Calculated properties

Crystal; Symmetry; System; measured; Theory; Remark; Result
In3AsS3(31-42); R3m; -; -; r2SCAN+rVV10; -; surface energy 0.37 J/m2
cubic ZnS; -; -; density = 4.09 g/cm³ (α, cubic, 293 K), cohesive energy = 3.11 eV per atom (zincblende); r2SCAN+rVV10; -; "density 4.18 g/cm³; energy above competing phases -571 meV/atom; cohesive energy 3.34 eV/atom"
intermetallic NdCuAg(001); C2/m; -; -; r²SCAN; -; surface energy 1.06 J/m2
intermetallic BaSmAl4; F-43m; -; -; r²SCAN; 4f levels left out; calculated band gap 0.00 eV
LiMg3Pb2; Ibam; (011) surface; -; r²SCAN; -; work function 3.99 eV
Sc2SiS; I41/amd; (001) surface; -; r2SCAN+rVV10; -; surface energy 0.99 J/m2
NpCuPO; P4/nmm; -; -; r²SCAN; -; net magnetic moment 0.00 μB/atom
Pr2C2H; C2/c; -; -; r²SCAN; 4f moments left out; net magnetic moment 0.00 μB/atom